DFT results

Crystal; Space group; System; Method; Remark; Result
beryllium telluride; F-43m; ε_biax = +1.6% in the (111) plane, all other strains zero; mBJ; -; hole mass (harmonic mean over directions) 0.344 m_e
MgHgZnTe3; Imm2; -; r2SCAN; -; hole mass (harmonic mean over directions) 0.243 m_e
C10H8N2S2; P21/c; -; r²SCAN+D3(BJ)-ATM; -; hole mass (harmonic mean over directions) 1.275 m_e
TlNbOBr4; C2; -0.8% equibiaxial strain in (010); rev-vdW-DF2; -; "hole mass (harmonic mean over directions) 0.574 m_e; energy relative to the unstrained cell 0.536 meV/atom; mean in-plane stress, positive in tension -0.317 GPa"
Ag3NO3Se; R3c; under uniaxial strain of +0.5% in the [1-100] direction; r2SCAN; doubtful; hole mass (harmonic mean over directions) 1.529 m_e
Cd3Zn3Se5Te; P3m1; +0.8% equibiaxial strain in (0001); WC; -; hole mass (harmonic mean over directions) 0.241 m_e
CaGa4O7; C2/c; under uniaxial strain of +0.8% in the [100] direction; PBEsol; doubtful; hole mass (harmonic mean over directions) 1.672 m_e
C6H10Br2HgN2S4; P-1; P = 6 GPa; rVV10; -; hole mass (harmonic mean over directions) 1.809 m_e
silver indium diselenide; P4_2/m; under uniaxial strain of -0.5% in the [100] direction; LAK; -; hole mass (harmonic mean over directions) 1.071 m_e
ordered Mg0.2Hg0.4Zn0.4Te; C222; -; AK13; -; hole mass (harmonic mean over directions) 0.323 m_e
Mg2HfGeO6; R3; +3.6% uniaxial strain along [0001]; SCAN; -; hole mass (harmonic mean over directions) 1.498 m_e
CCl3F3Si; C2/m; under uniaxial strain of +2.4% in the [100] direction, other dimensions fixed; r²SCAN+D3(BJ); doubtful; hole mass (harmonic mean over directions) 2.727 m_e
CClAs; I4mm; P = 1.5 GPa; MS0; doubtful; hole mass (harmonic mean over directions) 1.104 m_e
zinc cyanamide; P6_3/mmc; -; r2SCAN; doubtful; hole mass (harmonic mean over directions) 1.046 m_e
TlVF8; Amm2; -; BEEF-vdW; doubtful; hole mass (harmonic mean over directions) 0.948 m_e
akimotoite (MgSiO3); R-3; -3% uniaxial strain along [1-100]; r2SCAN; -; "hole mass (harmonic mean over directions) 1.609 m_e; energy relative to the unstrained cell 10.45 meV/atom; uniaxial stress, positive in tension -12.53 GPa"
ordered Zr0.5Ti0.5O2; P2/c; -1% equibiaxial strain in (010); r2SCAN; -; "hole mass (harmonic mean over directions) 1.797 m_e; energy relative to the unstrained cell 3.180 meV/atom; mean in-plane stress, positive in tension -4.653 GPa"
Pb7S3Se3Te; R3m; -; PBEsol; doubtful: the gap is so narrow that the bands may be inverted; hole mass (harmonic mean over directions) 0.104 m_e
CFN; Imm2; -; rev-vdW-DF2; doubtful; hole mass (harmonic mean over directions) 3.881 m_e
Mg3SnSe2Te2; R3m; -; PBEsol; doubtful: the gap is so narrow that the bands may be inverted; hole mass (harmonic mean over directions) 0.491 m_e
Ac2HfN2Te2; I4/mmm; -; PBEsol; -; "hole mass (harmonic mean over directions) 0.278 m_e; shear modulus (Hill average) 53.80 GPa; Young's modulus (Hill average) 131.4 GPa; elastic constant C11 205.2 GPa; elastic constant C12 96.70 GPa"
GaSiSbN4; R3; -; r2SCAN; -; hole mass (harmonic mean over directions) 1.500 m_e
C6H4ClNO2; P-1; P = 3 GPa; r²SCAN+D3(BJ); doubtful: the cell isn't fully relaxed; hole mass (harmonic mean over directions) 3.108 m_e
CsTlCu2Cl4; I222; -; r2SCAN; -; hole mass (harmonic mean over directions) 2.179 m_e